According to HSE06, the C_i (q = 0) defect in VW3N4 (Pmm2) (32-atom cell, μ_i = μ_i(pure element)) (remark: doubtful: it includes the strain energy of another functional's geometry) has a formation energy of 3.2 eV.
According to r²SCAN, the O_i (q = 0) defect in InAl5P2Sb4 (P1) (36-atom cell, μ_i = μ_i(pure element)) has a formation energy of -2.8 eV.
According to GGA-PBEsol, the V_S (q = 0) defect (6-fold site) in NaCdSbS3 (C2/c) (24-atom cell, μ_i = μ_i(pure element)) has a formation energy of 2.0 eV.
At the r²SCAN level, the V_Zn (q = 0) defect (next to 2 Ag and 10 Zn) in AgZn5 (P-62m) (36-site supercell, μ_Zn at the Zn-rich limit) (remark: doubtful) shows a formation energy of 0.3 eV.
At the r²SCAN level, a neutral Mg vacancy (site 2 of 2) in Mg3Y2Si3N8 (Pm) (32-atom cell, from the pure elements) shows a formation energy of 4.9 eV.
At the rVV10 level, the V_Hf (q = 0) defect in Sn2HfSiO6 (R3) (40-atom cell, μ_i = μ_i(pure element)) shows a formation energy of 13.4 eV.
According to GGA-PBEsol, the V_In (q = 0) defect (site 5 of 5) in In5GaP4Sb2 (P3m1) (36-atom cell, μ_i = μ_i(pure element)) has a formation energy of 1.3 eV.
At the GGA-PBEsol level, the V_C (q = 0) defect (next to 5 Hf and 1 Zr) in Hf3ZrC4 (P4/mmm) (32-atom cell, μ_i = μ_i(pure element)) shows a formation energy of 1.4 eV.
According to MACE-MPA-0 (machine-learned potential), the Ga_Al (q = 0) defect in Ga3AlAs2Sb2 (C2) (32-atom cell, μ_i = μ_i(pure element)) has a formation energy of 0.2 eV.
According to HSE06, the Ra_i (q = 0) defect in RaMnTeO6 (P312) (27-atom cell, μ_i = μ_i(pure element)) (remark: doubtful: it includes the strain energy of another functional's geometry) has a formation energy of 1.4 eV.
According to vdW-DF-cx, the V_Rh (q = 0) defect in BaIrRhSi2 (I-4m2) (25-atom cell, μ_i = μ_i(pure element)) (remark: doubtful: it includes the strain energy of another functional's geometry) has a formation energy of 2.3 eV.
According to WC, a neutral Mg-on-Sc antisite in MgY2ScC (P4/mmm) (40-atom cell, from the pure elements) (remark: doubtful: it includes the strain energy of another functional's geometry) has a formation energy of 0.9 eV.
According to AM05, the As_i (q = 0) defect in In2GaAs3 (P21) (24-atom cell, μ_i = μ_i(pure element)) (remark: doubtful: it includes the strain energy of another functional's geometry) has a formation energy of 2.2 eV.
At the HSE06 level, the In_Al (q = 0) defect in CuInAl4O8 (F-43m) (56-atom cell, μ_i = μ_i(pure element)) (remark: doubtful: it includes the strain energy of another functional's geometry) shows a formation energy of 4.6 eV.
According to MACE-MPA-0+D3(BJ) (machine-learned potential), the V_O (q = 0) defect (4-fold site) in Ac2O3 (P-3m1) (30-site supercell, μ_Ac at the Ac-rich limit) has a formation energy of 0.6 eV.
At the AM05 level, the As_In (q = 0) defect (site 2 of 2) in In2Al2PAs3 (P3m1) (32-atom cell, μ_i = μ_i(pure element)) (remark: doubtful: it includes the strain energy of another functional's geometry) shows a formation energy of 1.4 eV.
At the r²SCAN+D3(BJ)-ATM level, the V_Pt (q = 0) defect (site 3 of 3) in SrPt3 (R-3m) (36-site supercell, μ_Pt at the Pt-rich limit) shows a formation energy of 2.0 eV.
According to LDA, a neutral Li vacancy (next to 3 As, 1 Li and 2 Na) in Cs2NaLi3As2 (Pm) (32-atom cell, from the pure elements) (remark: doubtful: it includes the strain energy of another functional's geometry) has a formation energy of 1.2 eV.
At the PET-OMat-S+D3(BJ) (machine-learned potential) level, the V_Sr (q = 0) defect in Na2SrSnI6 (R3) (40-atom cell, μ_i = μ_i(pure element)) shows a formation energy of 5.8 eV.
At the MACE-MPA-0 (machine-learned potential) level, the Ta_Ti (q = 0) defect in TiTaMoRu (F-43m) (32-atom cell, μ_i = μ_i(pure element)) shows a formation energy of 0.1 eV.
At the r²SCAN level, the V_O (q = 0) defect in BaAu2O2 (I41/amd) (30-atom cell, μ_i = μ_i(pure element)) shows a formation energy of 2.1 eV.
At the r²SCAN+SOC level, a neutral H interstitial in Cd4ZnS3Se2 (Cm) (30-atom cell, from the pure elements) (remark: doubtful: it includes the strain energy of another functional's geometry) shows a formation energy of 2.1 eV.
According to MS1, the V_Hf (q = 0) defect (next to 4 C and 2 N) in Hf2Ta2C3N (Pmmm) (32-atom cell, μ_i = μ_i(pure element)) (remark: doubtful: it includes the strain energy of another functional's geometry) has a formation energy of 5.6 eV.
According to PET-OMAD-S (machine-learned potential), a neutral Pd-on-Cu antisite in Pt8PdCu2 (P-1) (33-atom cell, from the pure elements) has a formation energy of 0.2 eV.
According to MACE-MPA-0 (machine-learned potential), the Sc_Ir (q = 0) defect in Sc5Ir3 (P63/mcm) (32-site supercell, μ_Sc at the Sc-rich limit) has a formation energy of 1.1 eV.
According to GGA-PBEsol, the V_Al (q = 0) defect (site 1 of 3) in Sr2Pt3PdAl4 (P-4m2) (30-atom cell, μ_i = μ_i(pure element)) has a formation energy of 2.2 eV.
According to LDA, the V_Se (q = 0) defect (site 3 of 5) in MgZn5SSe5 (Pm) (24-atom cell, μ_i = μ_i(pure element)) (remark: doubtful: it includes the strain energy of another functional's geometry) has a formation energy of 4.3 eV.
At the PET-OMat-S (machine-learned potential) level, the V_Cu (q = 0) defect in TaNb4Cu4Si4 (I4/m) (26-atom cell, μ_i = μ_i(pure element)) shows a formation energy of 1.2 eV.
At the HSE06 level, a neutral Nb vacancy in NbMo4Pt2Cu (P-4m2) (32-atom cell, from the pure elements) (remark: doubtful: it includes the strain energy of another functional's geometry) shows a formation energy of 3.7 eV.
At the SevenNet-0+D3(BJ) (machine-learned potential) level, the V_Li (q = 0) defect (site 2 of 6) in Li6CuB4O10 (P1) (42-atom cell, μ_i = μ_i(pure element)) shows a formation energy of 3.0 eV.
According to GGA-PBEsol, the V_O (q = 0) defect (1-fold site) in RbKI2O6 (Pm) (30-atom cell, μ_i = μ_i(pure element)) (remark: doubtful: two programs disagree under PBEsol) has a formation energy of 1.8 eV.
At the r²SCAN+D3(BJ) level, the V_P (q = 0) defect (site 1 of 4) in In7GaP4As4 (R3m) (48-atom cell, μ_i = μ_i(pure element)) shows a formation energy of 3.0 eV.